Calculated properties

formula	system	method	remark	result
Ia-3 phase of In$_2$O$_3$ in which zirconium substitutes for 6.25% of the indium atoms (1.9×10²¹ dopants per cm³)	periodic array of neutral dopants, site beside 6 O, at the undoped r2SCAN lattice, site symmetry 2, no spin-orbit coupling	HSE06 on r2SCAN geometries	not checked against measurements; another form is close in energy, and other methods may prefer it	shift of the valence band edge on doping (aligned at the host's cores) -0.106 eV; spectral weight kept by the valence band edge 90 %; share of the valence band edge on Zr 0.2 %; shift of the conduction band edge on doping (aligned at the host's cores) -0.054 eV; spectral weight kept by the conduction band edge 95 %; share of the conduction band edge on Zr 1.1 %
SiGe (F-43m) at a substitutional Al doping level of 8.7×10²⁰ cm⁻³ (Ge-site dopant fraction x = 3.7%)	ordered alloy, periodic array of neutral dopants, at the undoped r2SCAN lattice, no spin-orbit coupling	HSE06 on r2SCAN geometries	not checked against measurements	shift of the valence band edge on doping (aligned at the host's cores) 0.154 eV; spectral weight kept by the valence band edge 95 %; share of the valence band edge on Al 2.9 %; shift of the conduction band edge on doping (aligned at the host's cores) 0.060 eV; spectral weight kept by the conduction band edge 99 %; share of the conduction band edge on Al 1.1 %
ZnO (P63mc) with Br on 6.25% of the O sites (2.6×10²¹ cm⁻³)	periodic array of neutral dopants, at the undoped r2SCAN lattice, no spin-orbit coupling	LAK on r2SCAN geometries	not checked against measurements	shift of the valence band edge on doping (aligned at the host's cores) 0.009 eV; spectral weight kept by the valence band edge 80 %; share of the valence band edge on Br 0.6 %; shift of the conduction band edge on doping (aligned at the host's cores) -0.003 eV; spectral weight kept by the conduction band edge 92 %; share of the conduction band edge on Br 1.6 %
heavily oxygen-doped GaN (P63mc, 2.78% of the nitrogen replaced, 1.2×10²¹ dopant atoms/cm³)	periodic array of neutral dopants, at the undoped r2SCAN lattice, no spin-orbit coupling	DFT (r2SCAN)	not checked against measurements	shift of the valence band edge on doping (aligned at the host's cores) -0.054 eV; spectral weight kept by the valence band edge 96 %; share of the valence band edge on O 0.4 %; shift of the conduction band edge on doping (aligned at the host's cores) -0.186 eV; spectral weight kept by the conduction band edge 97 %; share of the conduction band edge on O 2.3 %
Si (Fd-3m) with Te on 0.463% of the Si sites (2.3×10²⁰ cm⁻³)	periodic array of neutral dopants, at the undoped r2SCAN lattice, no spin-orbit coupling	TASK on r2SCAN geometries	not checked against measurements; its carriers are neither clearly free nor bound	shift of the valence band edge on doping (aligned at the host's cores) -0.025 eV; spectral weight kept by the valence band edge 99 %; share of the valence band edge on Te 0.7 %
SiGe (F-43m) with Sn on 6.25% of the Ge sites (1.5×10²¹ cm⁻³)	ordered alloy, periodic array of neutral dopants, at the undoped r2SCAN lattice, no spin-orbit coupling	HSE06 on r2SCAN geometries	not checked against measurements	shift of the valence band edge on doping (aligned at the host's cores) 0.045 eV; spectral weight kept by the valence band edge 98 %; share of the valence band edge on Sn 5.8 %; shift of the conduction band edge on doping (aligned at the host's cores) 0.003 eV; spectral weight kept by the conduction band edge 99 %; share of the conduction band edge on Sn 4.0 %
Si$_3$Ge in the P-4m2 structure with 6.25% substitution of Ge by N (7.5×10²⁰ cm⁻³)	ordered alloy, periodic array of neutral dopants, at the undoped r2SCAN lattice, site symmetry m, no spin-orbit coupling	LAK on r2SCAN geometries	not checked against measurements; another form is close in energy, and other methods may prefer it	shift of the valence band edge on doping (aligned at the host's cores) -0.048 eV; spectral weight kept by the valence band edge 88 %; share of the valence band edge on N 2.0 %; spin splitting of the valence band edge (minority minus majority) -0.019 eV; shift of the conduction band edge on doping (aligned at the host's cores) -0.023 eV; spectral weight kept by the conduction band edge 69 %
2H-MoS$_2$ (P63/mmc) substitutionally doped with arsenic to 7.7×10²⁰ cm⁻³ (2.08% of the sulfur sites)	bulk layered crystal, periodic array of neutral dopants, at the undoped r2SCAN+rVV10 lattice, no spin-orbit coupling	r2SCAN on r2SCAN+rVV10 geometries	not checked against measurements	shift of the valence band edge on doping (aligned at the host's cores) 0.076 eV; spectral weight kept by the valence band edge 96 %; share of the valence band edge on As 2.2 %; shift of the conduction band edge on doping (aligned at the host's cores) 0.018 eV; spectral weight kept by the conduction band edge 97 %; share of the conduction band edge on As 0.2 %
heavily sulfur-doped ZnO (P63mc, 2.78% of the oxygen replaced, 1.2×10²¹ dopant atoms/cm³)	periodic array of neutral dopants, at the undoped r2SCAN lattice, no spin-orbit coupling	TASK on r2SCAN geometries	not checked against measurements	shift of the valence band edge on doping (aligned at the host's cores) 0.093 eV; spectral weight kept by the valence band edge 84 %; share of the valence band edge on S 6.9 %; shift of the conduction band edge on doping (aligned at the host's cores) 0.095 eV; spectral weight kept by the conduction band edge 97 %; share of the conduction band edge on S 1.3 %
heavily magnesium-doped ZnO (P63mc, 2.78% of the zinc replaced, 1.2×10²¹ dopant atoms/cm³)	periodic array of neutral dopants, at the undoped r2SCAN lattice, no spin-orbit coupling	HSE06 on r2SCAN geometries	not checked against measurements	shift of the valence band edge on doping (aligned at the host's cores) -0.025 eV; spectral weight kept by the valence band edge 98 %; share of the valence band edge on Mg 0.1 %; shift of the conduction band edge on doping (aligned at the host's cores) 0.037 eV; spectral weight kept by the conduction band edge 100 %; share of the conduction band edge on Mg 0.6 %
InGaZnO$_4$:Sn (R3m) at a doping concentration of 4.9×10²⁰ cm⁻³ (4% of Ga replaced)	crystal with Ga and Zn in separate layers, periodic array of neutral dopants, at the undoped r2SCAN lattice, no spin-orbit coupling	TASK on r2SCAN geometries	not checked against measurements	shift of the valence band edge on doping (aligned at the host's cores) -0.018 eV; spectral weight kept by the valence band edge 98 %; share of the valence band edge on Sn 0.0 %; shift of the conduction band edge on doping (aligned at the host's cores) -0.121 eV; spectral weight kept by the conduction band edge 97 %; share of the conduction band edge on Sn 3.3 %
SiGe (F-43m) at a substitutional C doping level of 7.3×10²⁰ cm⁻³ (Ge-site dopant fraction x = 3.12%)	ordered alloy, periodic array of neutral dopants, at the undoped r2SCAN lattice, no spin-orbit coupling	HSE06 on r2SCAN geometries	not checked against measurements	shift of the valence band edge on doping (aligned at the host's cores) -0.012 eV; spectral weight kept by the valence band edge 96 %; share of the valence band edge on C 1.1 %; shift of the conduction band edge on doping (aligned at the host's cores) -0.036 eV; spectral weight kept by the conduction band edge 90 %; share of the conduction band edge on C 1.6 %